Calculated properties

| crystal | space group | system | theory | average Ni 2p3/2 screening shift [eV] |
|---|---|---|---|---|
| NiCu2Zn | P4/mmm, #123 | element: Ni | r2SCAN | -0.16 |
| Li2NiP | P6_3/mmc, #194 | element: Ni | r2SCAN | -0.16 |
| Hf2NiIr4Pt | P4/mmm, #123 | element: Ni | r2SCAN | -0.41 |
| HfVNiRh5 | P4/mmm | element: Ni | r2SCAN | -0.48 |
| NdNi4B | P6/mmm | - | r2SCAN | -0.20 |
| MgCu2-type CeNi2 | - | - | r2SCAN | -0.30 |
| Nb2Ni3Ge | P6_3/mmc, #194 | element: Ni | r2SCAN | -0.42 |